First-principles data

r²SCAN run on amorphous In-Ga-Zn oxide (In:Ga:Zn = 2:1:2), Zn atom (bonded to 4 O; 3.52 Å from the defect) at interstitial H (charge -1; as H on metal; nearest metals Ga at 1.7 Å, In at 1.9 Å, In at 3.0 Å, Ga at 3.0 Å and In at 3.2 Å) (remark: not checked against measurements; a learned potential made the glass; usually not the lowest form at this charge; without the cell's charged background, about 0.2 eV higher per unit of positive charge; with the core hole its sign may differ) finished: Zn 1s binding energy shift in the initial-state approximation, relative to the Zn mean in the pristine film = 0.21 eV, initial-state chemical shift of the Zn 1s XPS binding energy from the same atom's defect-free value = 0.10 eV
r²SCAN run on amorphous indium zinc oxide with an atomic In:Zn ratio of 1:3, Zn atom (bonded to 4 O; 4.00 Å from the defect) at interstitial H (charge -1; as H on metal; nearest metals Zn at 1.7 Å, Zn at 1.7 Å, In at 2.6 Å, Zn at 2.8 Å and Zn at 3.0 Å) (remark: not checked against measurements; a learned potential made the glass; usually not the lowest form at this charge; includes a lasting rearrangement of the glass; without the cell's charged background, about 0.2 eV higher per unit of positive charge; with the core hole its sign may differ) finished: Zn 1s binding energy shift in the initial-state approximation, relative to the Zn mean in the pristine film = -0.28 eV, initial-state chemical shift of the Zn 1s XPS binding energy from the same atom's defect-free value = -0.09 eV
r²SCAN run on InGaZnO₄ (amorphous, low density, 5.53 g/cm³), Zn atom (bonded to 4 O; 3.55 Å from the defect) at interstitial H (charge +1; as a hydroxyl; nearest metals Zn at 2.4 Å, Ga at 2.5 Å, Ga at 2.5 Å, In at 2.6 Å and In at 3.0 Å) (remark: not checked against measurements; a learned potential made the glass; without the cell's charged background, about 0.2 eV higher per unit of positive charge; with the core hole its sign may differ) finished: Zn 1s binding energy shift in the initial-state approximation, relative to the Zn mean in the pristine film = -0.31 eV, initial-state chemical shift of the Zn 1s XPS binding energy from the same atom's defect-free value = 0.20 eV
r²SCAN run on amorphous indium gallium zinc oxide with an atomic ratio of In:Ga:Zn = 1:3:2, Zn atom (neighbours O at 2.01, 2.02, 2.06 and 2.23 Å; H at 1.78 Å; nearest metal In at 2.97 Å; 1.78 Å from the defect) at interstitial H (charge -1; as H on metal; nearest metals Zn at 1.8 Å, In at 1.9 Å, Ga at 2.7 Å, In at 3.2 Å and Ga at 3.2 Å) (remark: not checked against measurements; a learned potential made the glass; usually not the lowest form at this charge; without the cell's charged background, about 0.2 eV higher per unit of positive charge; with the core hole its sign may differ) finished: Zn 1s binding energy shift in the initial-state approximation, relative to the Zn mean in the pristine film = -0.05 eV, initial-state chemical shift of the Zn 1s XPS binding energy from the same atom's defect-free value = 0.32 eV
r²SCAN run on amorphous indium zinc oxide with an atomic In:Zn ratio of 2:1, Zn atom (bonded to 4 O; 2.32 Å from the defect) at interstitial H (charge +1; as a hydroxyl; nearest metals Zn at 2.3 Å, In at 2.6 Å, In at 2.6 Å, Zn at 2.6 Å and In at 2.9 Å) (remark: not checked against measurements; a learned potential made the glass; without the cell's charged background, about 0.2 eV higher per unit of positive charge; with the core hole its sign may differ) finished: Zn 1s binding energy shift in the initial-state approximation, relative to the Zn mean in the pristine film = 0.15 eV, initial-state chemical shift of the Zn 1s XPS binding energy from the same atom's defect-free value = 0.13 eV
r²SCAN run on amorphous indium gallium zinc oxide with an atomic ratio of In:Ga:Zn = 5:1:6, Zn atom (bonded to 4 O; 3.30 Å from the defect) at an O vacancy (charge 0; the missing O was bonded to 3 In and 1 Zn; nearest metals In at 1.5 Å, Zn at 1.8 Å, In at 2.3 Å, In at 2.9 Å and Zn at 3.3 Å) (remark: not checked against measurements; a learned potential made the glass; with the core hole its sign may differ) finished: Zn 1s binding energy shift in the initial-state approximation, relative to the Zn mean in the pristine film = -0.16 eV, initial-state chemical shift of the Zn 1s XPS binding energy from the same atom's defect-free value = 0.09 eV
r²SCAN run on amorphous Ga-Zn oxide (Ga:Zn = 1:5), Zn atom (bonded to 4 O and 1 H; to 4 O without the defect; 1.77 Å from the defect) at an O vacancy holding one H (charge -1; as H on metal; the missing O was bonded to 2 Ga and 1 Zn; nearest metals Ga at 1.7 Å, Zn at 1.8 Å, Ga at 2.5 Å, Zn at 3.1 Å and Zn at 3.3 Å) (remark: not checked against measurements; a learned potential made the glass; metals trap two of the electrons, and in HSE06 such forms are almost never as stable as charge +1; without the cell's charged background, about 0.2 eV higher per unit of positive charge; with the core hole its sign may differ) finished: Zn 1s binding energy shift in the initial-state approximation, relative to the Zn mean in the pristine film = 0.08 eV, initial-state chemical shift of the Zn 1s XPS binding energy from the same atom's defect-free value = 0.23 eV
r²SCAN run on amorphous indium zinc oxide with an atomic In:Zn ratio of 1:1, Zn atom (bonded to 4 O; to 5 O without the defect; 3.51 Å from the defect) at an O vacancy holding two H (charge +2; as one H on metal and a hydroxyl; the missing O was bonded to 4 In; nearest metals In at 1.9 Å, In at 2.2 Å, In at 2.3 Å, In at 2.3 Å and Zn at 3.5 Å) (remark: not checked against measurements; a learned potential made the glass; without the cell's charged background, about 0.2 eV higher per unit of positive charge; with the core hole its sign may differ) finished: Zn 1s binding energy shift in the initial-state approximation, relative to the Zn mean in the pristine film = 0.00 eV, initial-state chemical shift of the Zn 1s XPS binding energy from the same atom's defect-free value = 0.23 eV
r²SCAN run on amorphous Ga-Zn oxide (Ga:Zn = 1:2), Zn atom (bonded to 4 O; 2.78 Å from the defect) at an O vacancy (charge +2; the missing O was bonded to 2 Ga and 2 Zn; nearest metals Ga at 2.1 Å, Zn at 2.4 Å, Zn at 2.8 Å, Ga at 3.0 Å and Zn at 3.4 Å) (remark: not checked against measurements; a learned potential made the glass; includes a lasting rearrangement of the glass; without the cell's charged background, about 0.2 eV higher per unit of positive charge; with the core hole its sign may differ) finished: Zn 1s binding energy shift in the initial-state approximation, relative to the Zn mean in the pristine film = 0.11 eV, initial-state chemical shift of the Zn 1s XPS binding energy from the same atom's defect-free value = -0.03 eV
r²SCAN run on amorphous indium gallium zinc oxide with an atomic ratio of In:Ga:Zn = 4:2:3, Zn atom (neighbours O at 1.91, 1.96, 1.99 and 2.02 Å; nearest metal Zn at 3.07 Å; 2.67 Å from the defect) at interstitial H (charge +1; as a hydroxyl; nearest metals Zn at 2.5 Å, Zn at 2.7 Å, Zn at 2.8 Å, In at 2.9 Å and Ga at 3.6 Å) (remark: not checked against measurements; a learned potential made the glass; without the cell's charged background, about 0.2 eV higher per unit of positive charge; with the core hole its sign may differ) finished: Zn 1s binding energy shift in the initial-state approximation, relative to the Zn mean in the pristine film = 0.35 eV, initial-state chemical shift of the Zn 1s XPS binding energy from the same atom's defect-free value = 0.33 eV
r²SCAN run on amorphous indium zinc oxide with an atomic In:Zn ratio of 1:5, Zn atom (neighbours O at 1.92, 2.00 and 2.06 Å; H at 1.63 Å; nearest metal Zn at 2.58 Å; 1.63 Å from the defect) at an O vacancy holding one H (charge +1; as H on metal; the missing O was bonded to 4 Zn; nearest metals Zn at 1.9 Å, Zn at 2.0 Å, Zn at 2.0 Å, Zn at 2.8 Å and Zn at 3.1 Å) (remark: not checked against measurements; a learned potential made the glass; without the cell's charged background, about 0.2 eV higher per unit of positive charge; with the core hole its sign may differ) finished: Zn 1s binding energy shift in the initial-state approximation, relative to the Zn mean in the pristine film = 0.86 eV, initial-state chemical shift of the Zn 1s XPS binding energy from the same atom's defect-free value = 0.74 eV
r²SCAN run on amorphous indium gallium zinc oxide with an atomic ratio of In:Ga:Zn = 1:3:6, Zn atom (bonded to 4 O; 3.71 Å from the defect) at an O vacancy (charge +2; the missing O was bonded to 2 Ga and 2 Zn; nearest metals Zn at 2.4 Å, Ga at 2.4 Å, Zn at 2.5 Å, Ga at 3.0 Å and Zn at 3.1 Å) (remark: not checked against measurements; a learned potential made the glass; without the cell's charged background, about 0.2 eV higher per unit of positive charge; with the core hole its sign may differ) finished: Zn 1s binding energy shift in the initial-state approximation, relative to the Zn mean in the pristine film = -0.32 eV, initial-state chemical shift of the Zn 1s XPS binding energy from the same atom's defect-free value = -0.04 eV